Computed values

formula & space group & case & theory & remark & result \\
\hline
hexagonal CoMnGe & P6_3/mmc, #194 & Al(Ge), sublattice concentration 1/12 & HSE12s & doubtful: the cells may be in different spin or electronic states, so their differences needn't come from the stated change & D(E) averaged from about 0.4 eV below to about 0.4 eV above E_F 0.278 states/eV per atom; DOS spin polarization near E_F -8.91 %; net spin magnetic moment per cell 61.61 μ_B; max. atomic spin moment m_s 4.092 μ_B \\
InTe & Fm-3m & Cu substituting for In, 1 in 16 & DFT-HSE06 & - & D(E) averaged from about 0.4 eV below to about 0.4 eV above E_F 0.357 states/eV per atom \\
Mg6Ba2Ge3 & P31m, #157 & neutral v(Ba), periodic cell with 33 atoms & optB86b-vdW & - & D(E) averaged from about 0.4 eV below to about 0.4 eV above E_F 0.387 states/eV per atom \\
Co4VHf & F-43m, #216 & Zr(Hf), sublattice concentration 1/4 & DFT-HSE06 & - & D(E) averaged from about 0.4 eV below to about 0.4 eV above E_F 0.421 states/eV per atom; DOS spin polarization near E_F -22.56 %; max. atomic spin moment m_s 1.697 μ_B \\
Ba2GaAl & R3m & neutral Ga vacancy, 28-atom cell & HISS & - & D(E) averaged from about 0.4 eV below to about 0.4 eV above E_F 0.711 states/eV per atom \\
platinum digermanide (110) & Pnnm, #58 & 16.9 Å thick & r²SCAN+SOC & - & D(E) averaged from about 0.4 eV below to about 0.4 eV above E_F 0.328 states/eV per atom \\
Sc5Ge3 & P6_3/mcm, #193 & Au(Sc) (8-fold site), sublattice concentration 1/20 & HISS & - & D(E) averaged from about 0.4 eV below to about 0.4 eV above E_F 0.357 states/eV per atom \\
Al2Ta4CN & P-3m1, #164 & O(N), sublattice concentration 1/4 & DFT (LDA) & - & D(E) averaged from about 0.4 eV below to about 0.4 eV above E_F 0.357 states/eV per atom \\
MoCs2Br6 & Fm-3m, #225 & neutral v(Cs), periodic cell with 36 atoms & DFT (LDA) & - & D(E) averaged from about 0.4 eV below to about 0.4 eV above E_F 0.463 states/eV per atom; DOS spin polarization near E_F 91.73 %; net spin magnetic moment per cell 6.998 μ_B; max. atomic spin moment m_s 1.485 μ_B \\
manganese aluminum & P4/mmm, #123 & Bi(Mn), 25% Bi doping & EV93 & - & D(E) averaged from about 0.4 eV below to about 0.4 eV above E_F 0.624 states/eV per atom; DOS spin polarization near E_F -34.14 %; net spin magnetic moment per cell 8.154 μ_B; max. atomic spin moment m_s 2.901 μ_B \\
Sn4InPd3La2 & P-4m2, #115 & neutral v(Pd) (5-fold site), periodic cell with 30 atoms & WC & - & D(E) averaged from about 0.4 eV below to about 0.4 eV above E_F 0.465 states/eV per atom \\
Al4N2PAs & P3m1, #156 & Si(As), sublattice concentration 1/4 & DFT-HSE06 & - & D(E) averaged from about 0.4 eV below to about 0.4 eV above E_F 0.058 states/eV per atom \\
kotulskite (palladium monotelluride) & - & As(Te), sublattice concentration 1/24 & r²SCAN+SOC & doubtful & D(E) averaged from about 0.4 eV below to about 0.4 eV above E_F 0.426 states/eV per atom \\
Ni2CuBi4 & P21/m & Ag substituting for Cu, 1 in 4 & DFT-r2SCAN & doubtful: the cells may differ in a second way, such as a distortion that only some of them made, so their differences needn't come from the stated change & D(E) averaged from about 0.4 eV below to about 0.4 eV above E_F 0.361 states/eV per atom \\
Pb5Ba3 & Cmcm, #63 & - & vdW-DF3-opt1 & - & D(E) averaged from about 0.4 eV below to about 0.4 eV above E_F 0.511 states/eV per atom \\
In3PtLa & I4mm, #107 & - & HSE12s & doubtful: it relaxed to a cell whose proportions differ from the given one's by over 8% & D(E) averaged from about 0.4 eV below to about 0.4 eV above E_F 0.380 states/eV per atom \\
hexagonal Pd2Ge & P-62m, #189 & Ag(Pd) (11-fold site), 16.7% Ag doping & MS-B86bl & - & D(E) averaged from about 0.4 eV below to about 0.4 eV above E_F 0.198 states/eV per atom \\
La4AsTe3 & R-3m, #166 & - & DFT-PBEsol & - & D(E) averaged from about 0.4 eV below to about 0.4 eV above E_F 0.563 states/eV per atom \\
Ti3CoPd2 & P4/mmm & neutral Pd vacancy, 24-atom cell & DFT-PBEsol & - & D(E) averaged from about 0.4 eV below to about 0.4 eV above E_F 1.267 states/eV per atom; DOS spin polarization near E_F 3.06 %; max. atomic spin moment m_s 0.341 μ_B \\
tungsten ditelluride & Pnma, #62 & - & r²SCAN+D3(BJ) & - & D(E) averaged from about 0.4 eV below to about 0.4 eV above E_F 0.224 states/eV per atom \\
AgAuHf & I4mm, #107 & neutral H(i), periodic cell with 27 atoms & DFT-HSE06 & - & D(E) averaged from about 0.4 eV below to about 0.4 eV above E_F 0.305 states/eV per atom \\
In4SbTe3 & I4/mmm & Br substituting for Te (site 2 of 2), 1 in 12 & DFT-HSE06 & - & D(E) averaged from about 0.4 eV below to about 0.4 eV above E_F 0.318 states/eV per atom \\
InPt2U2 & P4/mbm, #127 & Cd(In), 16.7% Cd doping & DFT-HSE06 & not the ground state & D(E) averaged from about 0.4 eV below to about 0.4 eV above E_F 0.542 states/eV per atom; DOS spin polarization near E_F 3.33 %; net spin magnetic moment per cell 27.06 μ_B; max. atomic spin moment m_s 1.980 μ_B \\
Ti2WSiC4 & P3m1, #156 & Ta(W), sublattice concentration 1/4 & DFT-HSE06 & - & D(E) averaged from about 0.4 eV below to about 0.4 eV above E_F 0.168 states/eV per atom \\
Heusler AlCo2Ta & - & Hg(Al), sublattice concentration 1/8 & rMS-RPBEl & - & D(E) averaged from about 0.4 eV below to about 0.4 eV above E_F 0.263 states/eV per atom; DOS spin polarization near E_F 93.48 %; net spin magnetic moment per cell 15 μ_B; max. atomic spin moment m_s 1.064 μ_B \\
AlPd2S3 & Cm, #8 & - & WC & - & D(E) averaged from about 0.4 eV below to about 0.4 eV above E_F 0.326 states/eV per atom \\
BaMgAg2In2 & P-3m1 & - & MS-PBEl & - & D(E) averaged from about 0.4 eV below to about 0.4 eV above E_F 0.461 states/eV per atom \\
Hf2WGa2 & P4/mbm & - & rev-vdW-DF2 & - & D(E) averaged from about 0.4 eV below to about 0.4 eV above E_F 0.573 states/eV per atom \\
InCoF6 & R-3 & neutral Co vacancy, 32-atom cell & DFT (LDA) & - & D(E) averaged from about 0.4 eV below to about 0.4 eV above E_F 0.744 states/eV per atom; DOS spin polarization near E_F -43.87 %; net spin magnetic moment per cell 14.84 μ_B; max. atomic spin moment m_s 3.238 μ_B \\
Ni6PtFe & P-6m2, #187 & - & MVS & - & D(E) averaged from about 0.4 eV below to about 0.4 eV above E_F 1.052 states/eV per atom; DOS spin polarization near E_F -74.08 %; max. atomic spin moment m_s 3.152 μ_B \\
V3Al2C & P4132 & B substituting for C, 25% B & DFT-PBEsol & - & D(E) averaged from about 0.4 eV below to about 0.4 eV above E_F 0.533 states/eV per atom \\
V5P3 & P6_3/mcm, #193 & neutral C(i), periodic cell with 32 atoms & HSEsol & - & D(E) averaged from about 0.4 eV below to about 0.4 eV above E_F 0.581 states/eV per atom \\